Computed values

PBE+U gives the (100) surface of monoclinic sodium cuprate(III) (space group C2/m) (8.6 Å thick) a CBM depth below vacuum of 5.1 eV.
PBEsol predicts that LiNbO3-type manganese titanate has an a of 5.103 Å and a c-axis lattice parameter of 13.82 Å. Experimentally, it has a = 5.205, c = 13.699 Å (II, 298 K).
HSE06@PBE gives the (110) surface of zinc-blende CdTe (space group F-43m) (11.5 Å film) a computed VBM–CBM gap of 2.0 eV. In experiments on bulk CdTe (F-43m), the band gap is 1.44 eV (298 K).
r2SCAN gives a neutral v_{O} center (5-fold site) in orthorhombic calcium iridate (space group Cmcm) (30 atoms per supercell) (remark: doubtful) a total magnetization of the cell of 2.353 μ_B and a maximum spin magnetic moment on a single atom of 0.456 μ_B.
PBE predicts that monoclinic Ga₄TeSeS₂ (space group Pm) has a density ρ of 4.206 g cm⁻³, a mean nearest-neighbor separation of 2.410 Å, an a of 5.997 Å, a unit-cell parameter b of 3.891 Å, a c-axis lattice parameter of 9.300 Å and a β angle of the conventional unit cell of 91.14 degrees.
SevenNet-0 (machine-learned potential) gives Ga substituting for Ge in WGeSi (space group I4mm) (1 in 9) a ΔE_sub of -0.1 eV.
r2SCAN gives the tetragonal CoNi₂Si₆(100) surface (space group I4/mmm) (3.8 Å thick) a specific surface energy of 1.6 J/m^2.
LDA predicts that a neutral v_{Al} center in alpha-sodium aluminate (52 atoms per supercell) has a total magnetization of the cell of 3 μ_B and a maximum spin magnetic moment on a single atom of 0.431 μ_B.
PBEsol gives a neutral Laᵢ center in tetragonal LaFeSi (space group P4/nmm) (24 atoms per supercell) a largest host-atom relaxation distance of 0.366 Å.
PET-OMat-S (machine-learned potential) gives the (111) surface of antifluorite Mg2Sn (space group Fm-3m) (11.7 Å film) a specific surface energy of 0.4 J/m^2.
GFN1-xTB (tight binding) gives TiMoSSe3 (space group P3m1) (remark: doubtful: it relaxed to a cell whose proportions differ from the given one's by over 8%) a mean density of states in a window of roughly ±0.4 eV centred on EF of 0.483 states/eV per atom.
PBE predicts that the (100) surface of LiBGeO4 (space group I-4) (4.6 Å film) has a valence band maximum below the vacuum level of 6.9 eV.
r2SCAN predicts that Sn2SiGe5 (space group P-42m) has an atomic volume of 25 A^3/atom.
PBE predicts that a neutral v_{Ge} center in tetragonal germania (-2% biaxial strain in the (001) plane, 24-atom supercell) (remark: doubtful: the moment doesn't fit the electron count, so bands are partly filled on this k-mesh) has a total magnetization of the cell of 3.797 μ_B and a maximum spin magnetic moment on a single atom of 0.532 μ_B.
PBE gives a neutral v_{O} center (next to 3 Mg and 3 Zn) in trigonal Mg₂ZnO₃ (space group P3̄m1) (+1.2% equibiaxial strain in (0001) ∥ cubic {111}, supercell size: 24 atoms, pure elemental reservoirs) an E_f of 5.0 eV.
r2SCAN gives a neutral v_{Ge} center (next to 4 Ge) in trigonal SnGe₃ (space group P3m1) (germanium-rich, 36 atoms/cell) an E_f of 1.4 eV.
LDA predicts that the rhombohedral ScAlN₂(112̄0) surface (space group R3̄m) (7.6 Å thick) has a valence band maximum below the vacuum level of 4.0 eV.
SevenNet-l3i5+D3(BJ) (machine-learned potential) predicts that monoclinic Sb₄Se₃Te₃ (space group C2/m) has a formation energy per atom of -0.2 eV atom⁻¹.
LAK predicts that a Bi_{S} center in hexagonal MoSSe (space group P6₃mc) (substituted fraction x = 1/8) has a total magnetization of the cell of 1 μ_B and a maximum spin magnetic moment on a single atom of 0.286 μ_B.
PBE gives a (100)-oriented slab of ReCoB (film thickness ~8 Å) a mean density of states in a window of roughly ±0.2 eV centred on EF of 0.845 states/eV per atom.
MS2 gives orthorhombic K₂AgNbS₄ (space group Fddd) a harmonic average of the effective mass of holes over crystal directions of 1.450 m₀.
PBEsol gives tetragonal LuRu₂Si₂ (space group I4/mmm) a computed VBM–CBM gap of 0.0 eV.
PBE predicts that the monoclinic CsGeBr₂Cl(010) surface (space group Cm) (8.0 Å thick) has a specific surface energy of 0.1 J/m^2.
PBEsol predicts that hexagonal Na₃LiS₄ (space group P6̄m2) has a formation energy per atom of -0.9 eV atom⁻¹.
PBE+D3 gives a freestanding sheet of 2H-tin disulfide (1L) (remark: doubtful: it includes the strain energy of another functional's geometry) a formation energy per atom of -0.4 eV atom⁻¹.
PBEsol predicts that the cubic PtInGa(110) surface (space group F4̄3m) (4.4 Å thick) has a mean density of states in a window of roughly ±0.2 eV centred on EF of 0.583 states/eV per atom.
PBEsol predicts that Ga substituting for In in wurtzite InN (space group P63mc) (1 in 18) has a computed gap between the highest occupied and lowest unoccupied levels of 0.000 eV.
HSE06@PBE predicts that orthorhombic niobium(V) oxide (space group Pbam) has a computed VBM–CBM gap of 4.4 eV. Experiment gives Nb2O5 (U3O8 type) a band gap of 3.3 eV.
PBE+D3(BJ) gives a freestanding sheet of monoclinic WMoS₂Te₂ (space group Pm) (thickness of 2 layers) a mean density of states in a window of roughly ±0.2 eV centred on EF of 0.348 states/eV per atom.
optB88-vdW gives a (101̄0)-oriented slab of Al₅GaN₆ (thickness ≈ 9 Å, indexed as {11-20} in the underlying hexagonal cell, In substituted for the outermost Al) a valence band maximum below the vacuum level of 5.4 eV.
PBE+D3(BJ) gives a freestanding sheet of monoclinic TiSnSe₄ (space group P2/m) (thickness of 4 layers) a cleavage energy of 0.5 J/m^2.
LDA predicts that the rock-salt cadmium oxide(001) surface (7.0 Å thick) has a mean density of states in a window of roughly ±0.2 eV centred on EF of 0.068 states/eV per atom.